First-principles data

We ran harmonic transition-state theory on r2SCAN+rVV10//rev-vdW-DF2 on the loss of one Cl atom from adsorbed WCl3 to the W(110) surface, leaving WCl2* and Cl* (remark: the same calculation in rev-vdW-DF2 missed its lab check on barriers; the barrier may be far too high, as the path may not begin at the reactant's lowest pose; further bonds break past the saddle) and found that its lg(k_fwd/s⁻¹) at 200 °C is 7.8, its lg(k_fwd/s⁻¹) at 300 °C is 8.7, its lg(k_fwd/s⁻¹) at 400 °C is 9.3 and its log10 of the site-normalized backward rate constant in s⁻¹ at unit coverages, 300 °C is 0.1.

We ran harmonic transition-state theory on RPBE//rev-vdW-DF2 on the surface reaction Ir(CH2CHCH2)(CO)2_ads → Ir(CH2CHCH2)(CO)_ads + CO_ads over Ir(211) and found that its lg(k_fwd/s⁻¹) at 200 °C is 12.6, its lg(k_fwd/s⁻¹) at 300 °C is 12.7, its lg(k_fwd/s⁻¹) at 400 °C is 12.7 and its log10 of the site-normalized backward rate constant in s⁻¹ at unit coverages, 300 °C is 4.2.

When detachment of the CCHCHCHCHCH ring from Mo(cyclo[CCHCHCHCHCH])* on Mo(110), with both the ring and Mo remaining adsorbed is calculated with harmonic transition-state theory on RPBE//rev-vdW-DF2, the lg(k_fwd/s⁻¹) at 200 °C is 7.4, the lg(k_fwd/s⁻¹) at 300 °C is 8.4, the lg(k_fwd/s⁻¹) at 400 °C is 9.1 and the log10 of the site-normalized backward rate constant in s⁻¹ at unit coverages, 300 °C is 12.5.

We ran harmonic transition-state theory on RPBE//rev-vdW-DF2 on CHCHCHCHCH(ads) → CHCHCH(ads) + C2H2(ads) on CoSi2(111) with Si termination and found that its lg(k_fwd/s⁻¹) at 200 °C is 3.8, its lg(k_fwd/s⁻¹) at 300 °C is 5.4, its lg(k_fwd/s⁻¹) at 400 °C is 6.5 and its log10 of the site-normalized backward rate constant in s⁻¹ at unit coverages, 300 °C is 3.4.

When the reaction of adsorbed HF with adsorbed O to form adsorbed OH and adsorbed F on ruthenium (0001) is calculated with harmonic transition-state theory on RPBE//rev-vdW-DF2, the log10 of the site-normalized forward rate constant in s⁻¹ at unit coverages, 200 °C is 9.6, the log10 of the site-normalized forward rate constant in s⁻¹ at unit coverages, 300 °C is 9.9, the log10 of the site-normalized forward rate constant in s⁻¹ at unit coverages, 400 °C is 10.1 and the log10 of the site-normalized backward rate constant in s⁻¹ at unit coverages, 300 °C is 11.8.

When the bond-breaking step that turns adsorbed AlHF into adsorbed AlH plus fluorine adatom on Al/Ni-terminated NiAl(110) is calculated with harmonic transition-state theory on RPBE//rev-vdW-DF2, the lg(k_fwd/s⁻¹) at 200 °C is 3.9, the lg(k_fwd/s⁻¹) at 300 °C is 5.5, the lg(k_fwd/s⁻¹) at 400 °C is 6.6 and the log10 of the site-normalized backward rate constant in s⁻¹ at unit coverages, 300 °C is 12.5.

We ran harmonic transition-state theory on r2SCAN+rVV10//rev-vdW-DF2 on the dissociation of Ta(NH3)Br* into Ta(NH2)Br* and H* on N-terminated ε-TaN(10-11) (remark: the same calculation in rev-vdW-DF2 missed its lab check on barriers) and found that its lg(k_fwd/s⁻¹) at 200 °C is 7.4, its lg(k_fwd/s⁻¹) at 300 °C is 8.2, its lg(k_fwd/s⁻¹) at 400 °C is 8.8 and its log10 of the site-normalized backward rate constant in s⁻¹ at unit coverages, 300 °C is -6.0.

When the surface reaction MoF2(a) → MoF(a) + F(a) on the Si termination of hexagonal MoSi2(10-11) is calculated with harmonic transition-state theory on r2SCAN+rVV10//rev-vdW-DF2 (remark: the same calculation in rev-vdW-DF2 missed its lab check on barriers; the saddle has no imaginary mode on a rigid slab; the surface itself rearranges; the saddle is mainly another motion than the bond's breaking), the lg(k_fwd/s⁻¹) at 200 °C is 6.8, the lg(k_fwd/s⁻¹) at 300 °C is 7.9, the lg(k_fwd/s⁻¹) at 400 °C is 8.6 and the log10 of the site-normalized backward rate constant in s⁻¹ at unit coverages, 300 °C is 2.1.

We ran harmonic transition-state theory on rev-vdW-DF2 on the reaction CH3NH2* → CH3NH* + H* on Si-terminated ZrSi2(021) (axes c < a < b) (remark: this method missed its lab check on barriers) and found that its lg(k_fwd/s⁻¹) at 200 °C is 7.0, its lg(k_fwd/s⁻¹) at 300 °C is 7.9, its lg(k_fwd/s⁻¹) at 400 °C is 8.6, its log10 of the site-normalized backward rate constant in s⁻¹ at unit coverages, 300 °C is -2.4 and its log10 γ at 300 °C, γ = reaction probability per gas-surface collision is -0.3.

We ran harmonic transition-state theory on r2SCAN+rVV10//rev-vdW-DF2 on the reaction CHC(CF3)O* → CC(CF3)O* + H* on Rh(111) (remark: the same calculation in rev-vdW-DF2 missed its lab check on barriers; the slab's lower magnetic state isn't used) and found that its lg(k_fwd/s⁻¹) at 200 °C is 8.7, its lg(k_fwd/s⁻¹) at 300 °C is 9.4, its lg(k_fwd/s⁻¹) at 400 °C is 10.0 and its log10 of the site-normalized backward rate constant in s⁻¹ at unit coverages, 300 °C is 7.8.

When the reaction CH3F* → CH3* + F* on Si-terminated tetragonal WSi2(112) is calculated with harmonic transition-state theory on RPBE//rev-vdW-DF2, the lg(k_fwd/s⁻¹) at 200 °C is 6.2, the lg(k_fwd/s⁻¹) at 300 °C is 7.2, the lg(k_fwd/s⁻¹) at 400 °C is 7.9, the log10 of the site-normalized backward rate constant in s⁻¹ at unit coverages, 300 °C is -17.8 and the log10 γ at 300 °C, γ = reaction probability per gas-surface collision is -7.5.

We ran harmonic transition-state theory on rev-vdW-DF2 on the splitting of surface-bound SiI3OC(CH3)(CHC(CH3)(O)) into surface-bound SiI2OC(CH3)(CHC(CH3)(O)) and one I adatom on the CsCl-type RuSi(110) slab terminated by Ru and Si (remark: this method missed its lab check on barriers; a lower, chelated state may have been missed; it probably has a faster way to split) and found that its lg(k_fwd/s⁻¹) at 200 °C is 11.3, its lg(k_fwd/s⁻¹) at 300 °C is 11.5 and its lg(k_fwd/s⁻¹) at 400 °C is 11.7.

When the reaction Mo(NH)Cl* → Mo(HCl)N* on Mo/N-terminated β-Mo2N(001) is calculated with harmonic transition-state theory on optB88-vdW//rev-vdW-DF2 (remark: the same calculation in rev-vdW-DF2 missed its lab check on barriers; a lower path, on which other bonds change too, may exist; a much lower path may exist), the lg(k_fwd/s⁻¹) at 200 °C is -18.5, the lg(k_fwd/s⁻¹) at 300 °C is -12.8, the lg(k_fwd/s⁻¹) at 400 °C is -8.8 and the log10 of the reverse rate constant in s⁻¹ at 300 °C is 6.7.

When the reaction SiH4* + Br* → SiH3* + HBr* on Si-terminated C54-TiSi2(111) is calculated with harmonic transition-state theory on r2SCAN+rVV10//rev-vdW-DF2 (remark: the same calculation in rev-vdW-DF2 missed its lab check on barriers; a pose with a barely broken bond is lower), the log10 of the site-normalized forward rate constant in s⁻¹ at unit coverages, 200 °C is 1.8, the log10 of the site-normalized forward rate constant in s⁻¹ at unit coverages, 300 °C is 3.2 and the log10 of the site-normalized forward rate constant in s⁻¹ at unit coverages, 400 °C is 4.3.

When the reaction TiBr4* + SiI3* → TiBr3* + SiBrI3* on Si-terminated TiSi(210) (axes b < c < a) is calculated with harmonic transition-state theory on RPBE//rev-vdW-DF2 (remark: an adsorbate has partly split; close to its periodic image, so may depend on the cell's size; a lower path, on which other bonds change too, may exist; a much lower path may exist; no saddle was found on the path), the log10 of the site-normalized forward rate constant in s⁻¹ at unit coverages, 200 °C is -4.8, the log10 of the site-normalized forward rate constant in s⁻¹ at unit coverages, 300 °C is -1.6, the log10 of the site-normalized forward rate constant in s⁻¹ at unit coverages, 400 °C is 0.7 and the log10 of the site-normalized backward rate constant in s⁻¹ at unit coverages, 300 °C is -2.0.

We ran harmonic transition-state theory on RPBE//rev-vdW-DF2 on the step CpTiCl3 + AlCl3 -> CpTiCl2 + AlCl4 (all species adsorbed) on Al-terminated gamma-TiAl(110) (remark: may include the slab's own magnetism; DFT didn't follow the whole path; further bonds break past the saddle) and found that its log10 of the site-normalized forward rate constant in s⁻¹ at unit coverages, 200 °C is 0.6, its log10 of the site-normalized forward rate constant in s⁻¹ at unit coverages, 300 °C is 2.4, its log10 of the site-normalized forward rate constant in s⁻¹ at unit coverages, 400 °C is 3.7 and its log10 of the site-normalized backward rate constant in s⁻¹ at unit coverages, 300 °C is 3.9.

When the reaction Al(CH3)3I* → Al(CH3)3* + I* on Al-terminated Al3Ti(110) is calculated with harmonic transition-state theory on r2SCAN+rVV10//rev-vdW-DF2 (remark: the same calculation in rev-vdW-DF2 missed its lab check on barriers; only an estimate, as no saddle converged), the lg(k_fwd/s⁻¹) at 200 °C is 11.7, the lg(k_fwd/s⁻¹) at 300 °C is 12.0, the lg(k_fwd/s⁻¹) at 400 °C is 12.3 and the log10 of the site-normalized backward rate constant in s⁻¹ at unit coverages, 300 °C is 8.2.

We ran harmonic transition-state theory on optB88-vdW//rev-vdW-DF2 on the loss of one O atom from adsorbed CH3C(O)CHO to the Cu(111) surface, leaving CH3C(CH)O* and O* (remark: the same calculation in rev-vdW-DF2 missed its lab check on barriers) and found that its lg(k_fwd/s⁻¹) at 200 °C is -1.8, its lg(k_fwd/s⁻¹) at 300 °C is 0.8, its lg(k_fwd/s⁻¹) at 400 °C is 2.7, its log10 of the site-normalized backward rate constant in s⁻¹ at unit coverages, 300 °C is 3.1 and its log10 γ at 300 °C, γ = reaction probability per gas-surface collision is -8.0.

When the reaction CH3NC(CH3)O* → CH3C(O)NCH2* + H* on Ni(111) is calculated with harmonic transition-state theory on optB88-vdW//rev-vdW-DF2 (remark: the same calculation in rev-vdW-DF2 missed its lab check on barriers), the lg(k_fwd/s⁻¹) at 200 °C is 5.2, the lg(k_fwd/s⁻¹) at 300 °C is 6.4, the lg(k_fwd/s⁻¹) at 400 °C is 7.3 and the log10 of the site-normalized backward rate constant in s⁻¹ at unit coverages, 300 °C is 6.8.

When the reaction Ta(CH3)2Cl* → Ta(CH3)2* + Cl* on Si-terminated TaSi2(10-12) is calculated with harmonic transition-state theory on rev-vdW-DF2 (remark: this method missed its lab check on barriers; the surface itself rearranges), the lg(k_fwd/s⁻¹) at 200 °C is 7.1, the lg(k_fwd/s⁻¹) at 300 °C is 8.2 and the lg(k_fwd/s⁻¹) at 400 °C is 9.0.

When the elementary step NH3* + * → NH2* + H* on RuAl(100) with Al termination is calculated with harmonic transition-state theory on rev-vdW-DF2 (remark: this method missed its lab check on barriers), the lg(k_fwd/s⁻¹) at 200 °C is 3.6, the lg(k_fwd/s⁻¹) at 300 °C is 5.1, the lg(k_fwd/s⁻¹) at 400 °C is 6.2, the log10 of the site-normalized backward rate constant in s⁻¹ at unit coverages, 300 °C is 1.7 and the log10 γ at 300 °C, γ = reaction probability per gas-surface collision is -2.8.